Compound  Symmetry  Method  Remark  Bulk elastic modulus [GPa]  lab value
Y$_{2}$ScIrGa$_{3}$SnGe  Pm  r2SCAN  -  93  -
Ga$_{2}$Si$_{2}$O$_{7}$  C2/m  r2SCAN  -  191  -
AgSnSiP$_{3}$  P1  r2SCAN  -  77  -
cubic BaZrO3  Pm-3m  r2SCAN  -  163  -
In$_{2}$SiS  P$\bar{4}$m2  HSE06  -  54  -
NaLiWO$_{4}$  R3  MACE-MPA-0 (machine-learned potential)  -  33  -
BaSrCa$_{4}$P$_{2}$Sb$_{2}$  I4mm  SevenNet-l3i5 (machine-learned potential)  -  24  -
FrAgSnCl$_{2}$F$_{4}$  C2  HSE06  -  14  -
HfTi$_{2}$Ga$_{2}$  P4/mbm  PET-OMAD-S (machine-learned potential)  -  116  -
CrMn2C  Cmcm  MACE-MPA-0 (machine-learned potential)  -  211  -
CaCuBi  P6$_{3}$mc  PBEsol  -  54  -
Pd2CoCuIn8  I4/mmm  PET-OMat-S (machine-learned potential)  -  70  -
In$_{2}$Ga$_{4}$PAs$_{5}$  P3m1  PBEsol  -  64  -
CrPt3  P63/mmc  MACE-MPA-0 (machine-learned potential)  -  226  -
SrCu$_{2}$Sn  P6$_{3}$/mmc  r2SCAN  -  56  -
Sr$_{2}$IrO$_{3}$  Immm  PBEsol  -  122  -
Ir$_{4}$Co  I4/m  PBEsol  -  340  -
MgYSc  P4/nmm  PET-MAD-S 1.6 (machine-learned potential)  -  42  -
ZrZnGa$_{2}$  P4/mmm  r2SCAN  -  114  -
WNi$_{2}$Cu  P4/mmm  PBEsol  -  229  -
CuTiGe  I4/mmm  SevenNet-0 (machine-learned potential)  -  108  -
Cu3Al2InSe6  C2  rVV10  -  31  -
MgHgPb$_{2}$S$_{2}$Se$_{2}$  P2/m  r2SCAN  -  54  -
ZrNiGe  P4/nmm  PET-OMat-S (machine-learned potential)  -  145  -
InP  -  r2SCAN  -  68  bulk modulus 71.1 GPa (zincblende, single crystal, 300 K, from measured elastic constants, ultrasonic wave velocities)
ScIn$_{3}$Si$_{4}$O$_{14}$  R$\bar{3}$m  SevenNet-0 (machine-learned potential)  -  233  -
Ti3Si5C8  R3m  r2SCAN  doubtful: the cell is unstable against strain in DFT  200  -
V$_{2}$W  C2/m  SevenNet-l3i5 (machine-learned potential)  -  266  -
Ba2Pd6SiAs  R-3m  PET-MAD-S 1.6 (machine-learned potential)  -  97  -
Nb$_{2}$MoSi$_{2}$  P4/mbm  r2SCAN  -  216  -
Sr$_{3}$Pt  P6$_{3}$22  SevenNet-l3i5 (machine-learned potential)  -  20  -
AlInGa3P5  Cm  MACE-MPA-0+D3(BJ) (machine-learned potential)  -  85  -